First-principles data

We ran LDA on CsPbBrCl2 (P4/mmm) and found that its bulk modulus is 28 GPa.

When ordered Zr₀.₇₅Ti₀.₂₅O₂ (C222) is calculated with PBE, the bulk modulus is 174 GPa.